DFT results

DFT-r2SCAN gives the nickel tin selenide NiSnSe in No. 29 a total solar absorptance of an opaque surface of 45 %, a luminous transmittance T_lum for a 10 nm thin film of 16 %, a spectral width of the hyperbolic regime of 0.00 eV and an average imaginary part of the interband relative permittivity (800–2500 nm) of 21.
r2SCAN+rVV10 predicts that Ba6Pb2NF in No. 225 has a total solar absorptance of an opaque surface of 60 %, a luminous transmittance T_lum for a 10 nm thin film of 35 % and an average imaginary part of the interband relative permittivity (800–2500 nm) of 13.